crystal	space group	system	functional	remark	result
TaMoN2	P-6m2	-	PBEsol	-	electronic density of states near the Fermi level (within about 0.2 eV) 0.438 states/eV per atom; average Fermi velocity 4.916 10⁵ m/s
MgZn2O3	R3	+1.6% biaxial strain in the (0001) plane	PBEsol	-	harmonic average of the effective mass of holes over crystal directions 0.672 m_e; strain-induced change in total energy 3.505 meV per atom; direction-averaged in-plane stress σ_ip (positive for tension) 3.034 GPa
WK2Cl6	Fm-3m, #225	-	PET-OMAD-S (machine-learned potential)	-	K_0 16 GPa
IrNi3Si4	Cc	-	GFN1-xTB (tight binding)	-	average volume per atom 14.2 Å3/atom
ZrHfSn2O6	P4mm, #99	-	SevenNet-0 (machine-learned potential)	-	lowest zone-center optical phonon frequency (negative if imaginary) -102.4 cm^-1
Mo2RuCo	P4/mmm	on the lattice of Ta2RuCo	PBEsol	doubtful	magnetic moment 0.53 μB/atom
GaAgOS	R3m, #160	-	MACE-MPA-0 (machine-learned potential)	-	average volume per atom 14.8 Å3/atom
TiSi2O6	C222, #21	-	PBEsol	-	average volume per atom 15.7 Å3/atom
Ta2O5	Pmm2, #25	-0.5% [001] uniaxial strain	vdW-DF-C09	-	average electron effective mass 0.54 m_e
CoVB2	I-4m2, #119	-	SevenNet-l3i5 (machine-learned potential)	-	G_VRH 125.9 GPa; Young's modulus (Voigt–Reuss–Hill average) 324.4 GPa; single-crystal elastic constant C11 399.4 GPa; single-crystal elastic constant C12 174.9 GPa; single-crystal elastic constant C13 173.3 GPa; single-crystal elastic constant C33 457.9 GPa
InSc2YN4	I-4m2, #119	(110) plane strained biaxially by +2.4%	HSEsol	-	calculated direct gap E_g,dir 1.510 eV
Fe3Ni2	C2/m	-0.75% uniaxial strain along [001]	PBE	-	calculated electronic band gap 0.00 eV
LaLuSi2O7	C2	-	r2SCAN	-	average volume per atom 13.5 Å3/atom
HgCdSSe	P3m1, #156	-	PBEsol	doubtful	G_VRH 14.64 GPa; Young's modulus (Voigt–Reuss–Hill average) 40.32 GPa; single-crystal elastic constant C11 75.57 GPa; single-crystal elastic constant C12 48.03 GPa; single-crystal elastic constant C13 39.48 GPa; single-crystal elastic constant C33 87.66 GPa
CdI2	-	sheet	r2SCAN	-	mean NN distance 3.015 Å; vertical height h between the lowest and highest atoms 3.434 Å; unit-cell parameter a 4.292 Å; average distance from the I site to its 3 nearest neighbors 3.015 Å
Al4Zn3Mg3N8	C2, #5	-1.5% [010] uniaxial strain	r2SCAN	-	unit-cell parameter a 10.82 Å; length of lattice vector b 6.679 Å; c 5.547 Å; D_calc 4.054 g cm⁻³; mean NN distance 1.932 Å; shortest bond length from Mg to its first coordination sphere 2.043 Å
Ge2CO2	I-4m2, #119	-	HSE06@PBE	-	calculated electronic band gap 2.74 eV
LaSbSc2O6	R32, #155	12 GPa	r2SCAN	-	calculated direct gap E_g,dir 1.262 eV
ZnCdTe2	P3m1, #156	(0001) plane strained biaxially by -1.5%	PBEsol	-	unit-cell parameter a 4.344 Å; c 7.375 Å; D_calc 5.966 g cm⁻³; mean NN distance 2.660 Å; shortest bond length from Te to its first coordination sphere 2.622 Å; maximum first-shell Te–neighbour separation r_max 2.781 Å
In3P2As	P63mc	-	GFN1-xTB (tight binding)	without LO-TO splitting	highest phonon wavenumber at q = 0 (without LO–TO splitting) 349 cm^-1
Ni2AuSn	Cmcm	+1.2% biaxial strain in the (001) plane	PBEsol	-	average volume per atom 14.4 Å3/atom
BiSnCuAu	P3m1, #156	-	PET-OMat-S (machine-learned potential)	-	lowest zone-center optical phonon frequency (negative if imaginary) 61.41 cm^-1
Zn4SSe2Te	Pmm2, #25	-	PET-OMAD-S+D3(BJ) (machine-learned potential)	-	average volume per atom 22.1 Å3/atom
rutile MnF2	-	(001) plane strained biaxially by +3.6%	MACE-MPA-0 (machine-learned potential)	not the ground state	lowest zone-center optical phonon frequency (negative if imaginary) 85.95 cm^-1